murdochite-type MnMg6O8; DFT (LDA) (remark: doubtful: it includes the strain energy of another functional's geometry); enthalpy of formation -2.9 eV atom⁻¹
CS2 [P4_2/mnm], at 4.5 GPa; HSE06+D3; dilatation ΔV/V -34.23 %
Ca2Si3O8 [C2/m]; hybrid DFT (HSE06); density ρ 3.596 g/cm³; mean nearest-neighbor separation 1.834 Å; unit cell dimension a 11.01 Å; lattice constant b 5.581 Å; unit-cell parameter c 4.667 Å; angle β between the conventional lattice vectors a and c 109.7 degrees
In5AlAs6 [P31m]; hybrid DFT (HSE06); calculated direct gap E_g,dir 0.808 eV